## antipolar orthorhombic (Pbca) ZrO2 with Te on 12.5% of the cation sites, stress-free, one quasi-random Zr28Te4O64 cell
PBEsol results
remark: not checked against measurements
pseudocubic lattice parameter, shortest axis: 5.061 Å
intermediate pseudo-cubic cell parameter: 5.105 Å
longest edge of the pseudocubic cell: 5.281 Å

## P42/nmc-phase HfO2 with 6.25% La and 6.25% Al cation substitution, compensated by vacancies on 3.12% of the O sites, relaxed lattice parameters and positions (zero stress), one Hf28La2Al2O62 SQS, no configurational averaging
r2SCAN results
remark: not checked against measurements; the tetragonal cell is distorted, and is tetragonal only on average
pseudocubic lattice parameter, shortest axis: 5.089 Å
intermediate pseudo-cubic cell parameter: 5.102 Å
longest edge of the pseudocubic cell: 5.167 Å

## tetragonal (P42/nmc) HfO2 with Sn on 3.12% of the cation sites and uncompensated vacancies on 1.56% of the O sites, stress-free, one quasi-random Hf31SnO63 cell
r²SCAN+rVV10 results
remark: not checked against measurements
pseudocubic lattice parameter, shortest axis: 5.052 Å
intermediate pseudo-cubic cell parameter: 5.052 Å
longest edge of the pseudocubic cell: 5.185 Å

## HfO2 + 6.25 at.% Ce (cation basis), orthorhombic Pbca, antipolar, on a (001) polar-phase template at -3% epitaxial strain, in its own energetically favored orientation, one Hf30Ce2O64 quasirandom configuration
r2SCAN results
remark: not checked against measurements
pseudocubic lattice parameter, shortest axis: 4.906 Å
intermediate pseudo-cubic cell parameter: 5.110 Å
longest edge of the pseudocubic cell: 5.296 Å

## monoclinic (P21/c) ZrO2 with Nd on 6.25% of the cation sites and compensating vacancies on 1.56% of the O sites, clamped to the polar phase's (111) plane at 0% biaxial strain, in its own lowest orientation, one quasi-random Zr30Nd2O63 cell
PBEsol results
remark: not checked against measurements
pseudocubic lattice parameter, shortest axis: 4.953 Å
intermediate pseudo-cubic cell parameter: 5.090 Å
longest edge of the pseudocubic cell: 5.305 Å

## Y,Gd-codoped m-Hf0.5Zr0.5O2 (P21/c), 6.25% Y and 6.25% Gd per cation site, compensating V_O on 3.12% of O sites, relaxed lattice parameters and positions (zero stress), one Hf14Zr14Y2Gd2O62 SQS, no configurational averaging
PBEsol results
remark: not checked against measurements
pseudocubic lattice parameter, shortest axis: 5.161 Å
intermediate pseudo-cubic cell parameter: 5.215 Å
longest edge of the pseudocubic cell: 5.314 Å

## tetragonal (P42/nmc) HfO2 with Ge on 25% of the cation sites, stress-free, one quasi-random Hf24Ge8O64 cell
r2SCAN results
remark: not checked against measurements; the tetragonal cell is distorted, and is tetragonal only on average
pseudocubic lattice parameter, shortest axis: 4.948 Å
intermediate pseudo-cubic cell parameter: 5.012 Å
longest edge of the pseudocubic cell: 5.300 Å

## antipolar Pbca-Hf0.5Zr0.5O2 with 6.25% of the host cations replaced by gallium and 1.56% of the oxygen sites left vacant to compensate, on a (001) polar-phase template at -1% epitaxial strain, in its own energetically favored orientation, one Hf15Zr15Ga2O63 quasirandom configuration
r²SCAN+rVV10 results
remark: not checked against measurements
pseudocubic lattice parameter, shortest axis: 4.977 Å
intermediate pseudo-cubic cell parameter: 5.085 Å
longest edge of the pseudocubic cell: 5.191 Å

## Gd/Ta co-doped tetragonal ZrO2 (P42/nmc) with 3.12% Gd and 3.12% Ta on the cation sites, relaxed lattice parameters and positions (zero stress), one Zr30GdTaO64 SQS, no configurational averaging
PBEsol results
remark: not checked against measurements
pseudocubic lattice parameter, shortest axis: 5.074 Å
intermediate pseudo-cubic cell parameter: 5.079 Å
longest edge of the pseudocubic cell: 5.187 Å

## calcium-doped tetragonal HfO2 (space group P42/nmc) with Ca on 6.25% of its cation sites and compensating vacancies on 3.12% of its O sites, on a (111) polar-phase template at -2% epitaxial strain, in its own energetically favored orientation, one Hf30Ca2O62 quasirandom configuration
r²SCAN+rVV10 results
remark: not checked against measurements; the tetragonal cell is distorted, and is tetragonal only on average
pseudocubic lattice parameter, shortest axis: 5.065 Å
intermediate pseudo-cubic cell parameter: 5.095 Å
longest edge of the pseudocubic cell: 5.118 Å

## La-doped monoclinic ZrO2 (P21/c) with La on 6.25% of cation sites and charge-compensating vacancies on 1.56% of O sites, on a (001) polar-phase template at -3% epitaxial strain, in its own energetically favored orientation, one Zr30La2O63 quasirandom configuration
LDA results
remark: not checked against measurements
pseudocubic lattice parameter, shortest axis: 4.890 Å
intermediate pseudo-cubic cell parameter: 5.082 Å
longest edge of the pseudocubic cell: 5.364 Å

## Ca-doped monoclinic Hf0.5Zr0.5O2 (P21/c) with Ca on 3.12% of cation sites and charge-compensating vacancies on 1.56% of O sites, on a (111) polar-phase template at 0% epitaxial strain, in its own energetically favored orientation, one Zr16Hf15CaO63 quasirandom configuration
r2SCAN results
remark: not checked against measurements; the monoclinic phase is strongly distorted
pseudocubic lattice parameter, shortest axis: 5.089 Å
intermediate pseudo-cubic cell parameter: 5.190 Å
longest edge of the pseudocubic cell: 5.422 Å